Calculated properties

Formula	System	Method	Result
(2×1)-reconstructed Si(100) carrying one F on every dimer atom	etch step (*Si)2(*SiF)GeF + F2(g) → (*Si)(*SiF)GeF2 + *SiF (F2 breaking the Ge-Si back bond; Ge in place of the reacting Si atom), in-plane supercell area: 1.18 nm2	r²SCAN+rVV10	product-state length of the new Ge-F bond 1.72 Å; product-state length of the new Si-F bond 1.63 Å
H/Ge(111) at a coverage of one H on every top-layer Ge atom	etch step (*Ge)3GeH + HF(g) + H2O(g) → (*Ge)2GeHF + *GeH + H2O(g) (HF breaking the Ge-Ge back bond, with H2O as the proton's relay), lateral cell size: 1.25 nm²	r²SCAN+rVV10	final-state length of the newly formed Ge–F bond 1.78 Å; final-state length of the newly formed Ge–H bond 1.53 Å